DFT results

Q: What does r2SCAN+rVV10 give for 180° domain wall on (010) in ferroelectric orthorhombic Pca2_1 HfO2 with N substituted for O at the wall (with the tetragonal pattern kept and the polar layers in register, at -1% biaxial strain across the polar axis, charge -1, defect at (0.25, 0.75, 0.25) of the non-polar parent's cell, 3-fold O site, one defect per 53 Å² of wall, wall moving with oxygen staying in its cation tetrahedron) (remark: not checked against measurements)?
A: The barrier to domain-wall motion in the defect-free reference, same wall area is 0.213 eV.

Q: What does r2SCAN+rVV10 give for a vacancy of Ba paired with a vacancy of O at the 180° domain wall on (100) in tetragonal BaTiO3 (with a and b clamped to SrTiO3, charge 0, defect at (0, 0, 0) and (-0.5, -0.5, 0) of the non-polar parent's cell, one defect per 65 Å² of wall, wall moving held flat) (remark: not checked against measurements)?
A: The barrier to domain-wall motion in the defect-free reference, same wall area is 0.296 eV.

Task: estimate the PBEsol on r2SCAN+rVV10 geometries result for 180° domain wall on (010) in ferroelectric orthorhombic Pca2_1 ZrO2 with Sr substituted for Zr at the wall (wall without tetragonal-mode reversal or polar-layer shift, moving with O kept inside its cation tetrahedron, one q = -2 defect per 54 Å² of wall, located at (0, 0, 0) in the non-polar parent cell) (remark: not checked against measurements).
Answer: barrier to domain-wall motion in the defect-free reference, same wall area 0.098 eV

Task: estimate the PBEsol on r2SCAN+rVV10 geometries result for La in place of Zr paired with a vacancy of O at the 180° domain wall on (100) in polar orthorhombic (Pca21) ZrO2 (with the tetragonal pattern kept and the polar layers in register, charge +1, defect at (0, 0, 0) and (0.25, -0.25, 0.25) of the non-polar parent's cell, 3-fold O site, one defect per 51 Å² of wall, wall moving with oxygen staying in its cation tetrahedron) (remark: not checked against measurements; depends on the cell's width).
Answer: barrier to domain-wall motion in the defect-free reference, same wall area 0.198 eV

Q: What does r2SCAN on r2SCAN+rVV10 geometries give for a vacant O site at the 180° domain wall lying in the (100) plane of the polar o-phase (Pca2₁) of HfO2 (tetragonal order retained and polar layers in registry across the DW, defect charge +2, site (0.25, 0.75, 0.25) of the nonpolar reference cell, O site coordination 3, 1 defect/51 Å² of DW, DW propagation by intra-tetrahedral O displacement) (remark: not checked against measurements; depends on the cell's width)?
A: The barrier to domain-wall motion in the defect-free reference, same wall area is 0.321 eV.

Q: What does LDA on r2SCAN+rVV10 geometries give for 180° domain wall on (010) in ferroelectric orthorhombic Pca2_1 HfO2 with H substituted for O at the wall (tetragonal order retained and polar layers in registry across the DW, defect charge +1, site (0.25, 0.75, 0.25) of the nonpolar reference cell, O site coordination 3, 1 defect/53 Å² of DW, DW propagation by intra-tetrahedral O displacement) (remark: not checked against measurements)?
A: The barrier to domain-wall motion in the defect-free reference, same wall area is 0.191 eV.

Task: estimate the r2SCAN on r2SCAN+rVV10 geometries result for V_N at a (11-20) 180° domain wall in wurtzite AlN (armchair inversion domain wall, charge state q = +3, areal defect density 1/(107 Å²), flat-wall motion) (remark: not checked against measurements).
Answer: barrier to domain-wall motion in the defect-free reference, same wall area 2.048 eV

Q: What does r2SCAN+rVV10 give for 180° domain wall on (010) in ferroelectric orthorhombic Pca2_1 HfO2 with Sr substituted for Hf at the wall (locally Pbca wall with tetragonal-mode reversal but no polar-layer shift, moving with O going through the metal plane, one q = -2 defect per 106 Å² of wall, located at (0, 0, 0) in the non-polar parent cell) (remark: not checked against measurements)?
A: The barrier to domain-wall motion in the defect-free reference, same wall area is 1.570 eV.

Q: What does HSE06 on r2SCAN+rVV10 geometries give for ferroelectric Pca21 Hf0.5Zr0.5O2 with the Y_Hf–V_O pair at a head-to-tail 90° (011) domain wall (a twin that exchanges b and c, by the operation (a,c,b), cations ordered in planes that alternate along a, charge +1, defect at (0, 0, 0) and (0.25, -0.25, -0.25) of the non-polar parent's cell, 3-fold O site, one defect per 75 Å² of wall, wall moving with oxygen staying in its cation tetrahedron) (remark: not checked against measurements)?
A: The barrier to domain-wall motion in the defect-free reference, same wall area is 0.041 eV.

Task: estimate the r2SCAN on r2SCAN+rVV10 geometries result for the (Mg_Ti–V_O) defect associate at the 180° domain wall lying in the (100) plane of tetragonal BaTiO3 (pseudomorphic to SrTiO3 in a and b, two-site defect carrying charge 0 at (0.5, 0.5, 0.5) and (0.5, 0.5, 0) in the high-symmetry nonpolar cell, 1 per 65 Å² of DW, motion in the flat-wall approximation) (remark: not checked against measurements).
Answer: barrier to domain-wall motion in the defect-free reference, same wall area 0.312 eV

Q: What does HSE06 on r2SCAN+rVV10 geometries give for Al in place of Hf paired with a vacancy of O at the 180° domain wall on (110) in polar orthorhombic (Pca21) HfO2 (with the tetragonal pattern reversed and the polar layers in register, charge +1, defect at (0, 0, 0) and (0.25, -0.25, 0.25) of the non-polar parent's cell, 3-fold O site, one defect per 73 Å² of wall, wall moving with oxygen crossing the cation plane) (remark: not checked against measurements; depends on the cell's width)?
A: The barrier to domain-wall motion in the defect-free reference, same wall area is 0.308 eV.

Task: estimate the PBEsol on r2SCAN+rVV10 geometries result for a proton bound to O at the 180° domain wall on (100) in tetragonal PbTiO3 (epitaxially strained to SrTiO3 (a and b fixed), charge state q = +1, defect at fractional coordinates (0.5, 0.5, 0) of the non-polar parent cell, one defect per 65 Å² of wall, planar wall motion) (remark: not checked against measurements).
Answer: barrier to domain-wall motion in the defect-free reference, same wall area 0.317 eV

Q: What does r2SCAN+rVV10 give for La_Hf–V_O pair at the 180° (100) DW in polar o-phase Hf0.5Zr0.5O2 (Pca2_1) (with the tetragonal pattern reversed and the polar layers in register, cations ordered in planes that alternate along c, charge +1, defect at (0, 0, 0) and (-0.25, -0.25, 0.25) of the non-polar parent's cell, 3-fold O site, one defect per 51 Å² of wall, wall moving with oxygen crossing the cation plane) (remark: not checked against measurements)?
A: The barrier to domain-wall motion in the defect-free reference, same wall area is 0.112 eV.

Q: What does r2SCAN+rVV10 give for Ba on the Al site at the 180° domain boundary on the (10-10) plane in wurtzite AlN (IDB*-type inversion domain wall (zigzag), defect in the -1 charge state, areal defect density 1/93 Å⁻², flat-wall migration) (remark: not checked against measurements)?
A: The barrier to domain-wall motion in the defect-free reference, same wall area is 3.109 eV.

Q: What does PBEsol on r2SCAN+rVV10 geometries give for V_O at a (21-30) 180° domain wall in wurtzite ZnO (IDB* inversion domain boundary, kinks every 2½ unit cells, wall step by motion of these kinks, defect charge +2, 1 defect per 89 Å² of wall) (remark: not checked against measurements)?
A: The barrier to domain-wall motion in the defect-free reference, same wall area is 0.482 eV.

Task: estimate the LDA on r2SCAN+rVV10 geometries result for 180° domain wall on (100) in ferroelectric orthorhombic Pca2_1 Hf0.5Zr0.5O2 with N substituted for O at the wall (with the tetragonal pattern reversed and the polar layers in register, cations ordered in planes that alternate along c, charge -1, defect at (0.25, 0.25, 0.25) of the non-polar parent's cell, 4-fold O site, one defect per 51 Å² of wall, wall moving with oxygen crossing the cation plane) (remark: not checked against measurements).
Answer: barrier to domain-wall motion in the defect-free reference, same wall area 0.138 eV